| compound | symmetry | theory | remark | result |
|---|---|---|---|---|
| Ba4CdScRuMoO12 | Pmmn | r2SCAN+U+rVV10 | - | largest atom-resolved magnetic moment 1.50 Bohr magnetons; saturation magnetization 0.00 T; energy by which FM order is favored over the best competing order -28 meV per magnetic atom |
| Cu2NiWS5 | Ibam | r2SCAN+rVV10 | - | magnetic moment per atom 0.00 μB/atom |
| Ti3Mn4Ru2Ge3 | I4/mmm | r2SCAN meta-GGA | - | average volume per atom 13.9 A^3/atom |
| CrRu6Ga5 | Immm | r2SCAN meta-GGA | - | density ρ 10.34 g/cm^3; cohesive energy of the solid 4.92 eV per atom; density of states at the Fermi level 0.735 per eV per atom |
| ZrWS5 | P1 | r2SCAN+rVV10 | - | density ρ 5.09 g/cm^3; energy relative to the most stable decomposition products 29 meV atom⁻¹; cohesive energy of the solid 5.44 eV per atom |
| Ca4Ga5As | P-3m1 | r2SCAN meta-GGA | - | heat of formation -0.74 eV per atom |
| ordered WGe0.5Si1.5 | Pmma | r2SCAN meta-GGA | - | density ρ 10.50 g/cm^3; energy relative to the most stable decomposition products 51 meV atom⁻¹; cohesive energy of the solid 5.82 eV per atom; density of states at the Fermi level 0.07 per eV per atom |
| Sc2HfSi | I4_1 | r2SCAN meta-GGA | - | average volume per atom 20.8 A^3/atom |
| Ba3Sn3Bi4 | P21/m | r2SCAN meta-GGA | - | average volume per atom 36.5 A^3/atom |
| iron trialuminide(211) surface | P4/mmm | r2SCAN meta-GGA | - | E_surf 1.37 J/m2 |
| La2CeTh4O13 | P1 | r2SCAN meta-GGA | - | magnetic moment per atom 0.00 μB/atom |
| Ti2SnO5 | C2/c | r2SCAN+rVV10 | - | density ρ 4.84 g/cm^3; energy relative to the most stable decomposition products 29 meV atom⁻¹; cohesive energy of the solid 6.32 eV per atom |
| Na2NiCoO4 | Imma | r2SCAN meta-GGA | the magnetic order is undecided | magnetic moment per atom 0.12 μB/atom |
| V2ZnSn2 | Pbcm | r2SCAN meta-GGA | - | heat of formation 0.01 eV per atom |
| PtWSe3 | Pm | r2SCAN+rVV10 | - | largest atom-resolved magnetic moment 0.35 Bohr magnetons; saturation magnetization 0.00 T; abs(P(E_F)) 0.00 %; energy by which FM order is favored over the best competing order -19 meV per magnetic atom |
| BiRuO5 | C2/c | r2SCAN+rVV10 | - | calculated energy band gap 0.00 eV |